Calculated properties

Q: What does r²SCAN give for AuNb$_{2}$ (P4/nmm, #129)?
A: The density of states within about 0.4 eV of the Fermi energy is 0.774 states/eV per atom.

Task: estimate the SevenNet-l3i5 (machine-learned potential) result for AuPtFe$_{2}$ (P4/mmm, #123).
Answer: volume 15.1 Å³ per atom